## ZnSiO3 [Ibam], -0.75% biaxial strain in the (001) plane
PET-OMAD-S (machine-learned potential) results
E_strained − E_unstrained: 0.310 meV atom⁻¹
average in-plane stress (tensile positive): -0.245 GPa

## TiTaCo8Cu2 intermetallic [No. 160], under uniaxial strain of -3% in the [0001] direction
EAM (force field) results
E_strained − E_unstrained: 7.208 meV atom⁻¹
axial stress under uniaxial loading (tensile positive): -6.163 GPa

## Heusler TiFe2Sn, (001) biaxial strain, ε = -1%
LAK results
E_strained − E_unstrained: 3.995 meV atom⁻¹
average in-plane stress (tensile positive): -4.415 GPa

## In3GaSe4 [P3m1], +1% biaxial strain in the (0001) plane, other dimensions held
rev-vdW-DF2 results
E_strained − E_unstrained: 1.392 meV atom⁻¹
average in-plane stress (tensile positive): 0.800 GPa

## Ag3Cu2NiSn2 [Pm], +4.5% biaxial strain in the (001) plane
PET-OMat-S (machine-learned potential) results
E_strained − E_unstrained: 20.26 meV atom⁻¹
average in-plane stress (tensile positive): 4.311 GPa

## ordered Co2Hf0.5Zr0.5Si2 [No. 12], (100) biaxial strain, ε = +2%
PET-OMAD-S (machine-learned potential) results
E_strained − E_unstrained: 10.38 meV atom⁻¹
average in-plane stress (tensile positive): 6.145 GPa

## barium strontium iridium oxide (BaSrIrO4) [No. 107], (001) biaxial strain, ε = -3%
PBEsol results
remark: doubtful
E_strained − E_unstrained: 31.05 meV atom⁻¹

## indium gallium aluminum arsenide (InGaAlAs3) [No. 156], under uniaxial strain of +1.5% in the [11-20] direction
PBE results
E_strained − E_unstrained: 1.347 meV atom⁻¹
axial stress under uniaxial loading (tensile positive): 1.178 GPa

## AgAuNi4Sn4 intermetallic [No. 6], under uniaxial strain of -2.4% in the [010] direction
SevenNet-l3i5 (machine-learned potential) results
E_strained − E_unstrained: 1.827 meV atom⁻¹
axial stress under uniaxial loading (tensile positive): -1.311 GPa

## Ga2InBAs4 [No. 6], (001) biaxial strain, ε = +3.6%
r2SCAN results
E_strained − E_unstrained: 27.25 meV atom⁻¹
average in-plane stress (tensile positive): 5.258 GPa

## ordered Mg0.25Zn0.75O [No. 9], (001) biaxial strain, ε = -2%
rigid-ion Morse (force field) results
E_strained − E_unstrained: 4.070 meV atom⁻¹
average in-plane stress (tensile positive): -2.715 GPa

## ordered Hf0.5Zr0.5O2 [No. 115], (001) biaxial strain, ε = -0.8%
PBE results
E_strained − E_unstrained: 2.573 meV atom⁻¹
average in-plane stress (tensile positive): -4.621 GPa

## yttrium scandium oxide (YSc3O6) [No. 146], under uniaxial strain of +2.4% in the [0001] direction
SevenNet-0+D3(BJ) (machine-learned potential) results
E_strained − E_unstrained: 3.250 meV atom⁻¹
axial stress under uniaxial loading (tensile positive): 3.355 GPa

## niobium vanadium nitride (Nb4VN5) [No. 139], (100) biaxial strain, ε = +3%
MACE-MPA-0 (machine-learned potential) results
E_strained − E_unstrained: 18.39 meV atom⁻¹
average in-plane stress (tensile positive): 9.264 GPa

## CsRbZrF6 [P-3m1], +1.5% uniaxial strain along [1-100], other dimensions held
PBEsol results
E_strained − E_unstrained: 0.054 meV atom⁻¹
axial stress under uniaxial loading (tensile positive): 0.604 GPa

## ordered Ta0.5Nb0.5Ru [No. 123], (001) biaxial strain, ε = +0.75%
PET-OMAD-S (machine-learned potential) results
E_strained − E_unstrained: 1.591 meV atom⁻¹
average in-plane stress (tensile positive): 2.130 GPa

## AgLiCl2 [R-3m], +1% uniaxial strain along [0001]
PBE+D3 results
E_strained − E_unstrained: 0.242 meV atom⁻¹
axial stress under uniaxial loading (tensile positive): 0.418 GPa

## NaSbF6 [No. 225], under uniaxial strain of +0.8% in the [110] direction
PET-OMAD-S+D3(BJ) (machine-learned potential) results
E_strained − E_unstrained: 0.045 meV atom⁻¹
axial stress under uniaxial loading (tensile positive): 0.107 GPa

## ordered Ba0.5Sr0.5HfO3 [No. 123], [001]–[110] shear strain: +4.5%
r2SCAN results
E_strained − E_unstrained: 8.424 meV atom⁻¹
stress in shear: 4.245 GPa

## ordered Ge0.75Si0.25 [No. 115], under uniaxial strain of -0.75% in the [100] direction
GFN1-xTB (tight binding) results
E_strained − E_unstrained: 0.420 meV atom⁻¹
axial stress under uniaxial loading (tensile positive): -0.755 GPa

## wurtzite ZnO, +3% biaxial (0001) strain at constant perpendicular cell length
WC results
E_strained − E_unstrained: 20.54 meV atom⁻¹
average in-plane stress (tensile positive): 8.757 GPa

## tungsten molybdenum oxide (W2MoO9) [No. 164], (0001) biaxial strain, ε = -0.75%
PET-MAD-S 1.6 (machine-learned potential) results
E_strained − E_unstrained: 1.384 meV atom⁻¹
average in-plane stress (tensile positive): -2.121 GPa

## ordered Sn0.5Ge0.5O2 [No. 65], +3% [001] uniaxial strain, lateral dimensions fixed
WC results
remark: doubtful: it includes the strain energy of another functional's geometry
E_strained − E_unstrained: 25.67 meV atom⁻¹

## K2SeBr6 [No. 225], under uniaxial strain of -2% in the [110] direction
LDA results
E_strained − E_unstrained: 1.201 meV atom⁻¹
axial stress under uniaxial loading (tensile positive): -0.666 GPa

## zirconium molybdenum ruthenium silicide (Zr2MoRu3Si3) [No. 38], (001) biaxial strain, ε = +1.5%
PET-OMAD-S (machine-learned potential) results
E_strained − E_unstrained: 6.455 meV atom⁻¹
average in-plane stress (tensile positive): 4.719 GPa

## 4H-SiC, under uniaxial strain of +1.6% in the [1-100] direction
Vashishta (force field) results
E_strained − E_unstrained: 2.667 meV atom⁻¹
axial stress under uniaxial loading (tensile positive): 5.117 GPa

## ordered Ta0.5Nb0.5Mo2P3 [No. 8], (100) biaxial strain, ε = -1.5%
PBEsol results
E_strained − E_unstrained: 8.860 meV atom⁻¹
average in-plane stress (tensile positive): -6.613 GPa

## GeSe, two-dimensional crystal, both in-plane lattice constants changed by +2%
PBE results
E_strained − E_unstrained: 4.589 meV atom⁻¹
mean in-plane 2D stress (positive = tensile): 0.905 N/m

## MnFeNi2 intermetallic [No. 65], (100) biaxial strain, ε = +2.4%
MEAM (force field) results
E_strained − E_unstrained: 12.35 meV atom⁻¹
average in-plane stress (tensile positive): 6.902 GPa

## zinc tin oxide (ZnSnO3) [No. 155], +2.4% biaxial (0001) strain at constant perpendicular cell length
rigid-ion Morse (force field) results
E_strained − E_unstrained: 14.05 meV atom⁻¹
average in-plane stress (tensile positive): 7.842 GPa

## molybdenum sulfide (MoS2), two-dimensional crystal, uniaxially strained in-plane by -0.8%, normal to a shortest lattice vector
PBEsol results
E_strained − E_unstrained: 0.817 meV atom⁻¹
σ_2D (uniaxial, tensile positive): -1.101 N/m

## ordered Na0.5Li0.5NbO3 [No. 146], under uniaxial strain of +1.5% in the [0001] direction
SevenNet-0 (machine-learned potential) results
E_strained − E_unstrained: 1.136 meV atom⁻¹
axial stress under uniaxial loading (tensile positive): 2.053 GPa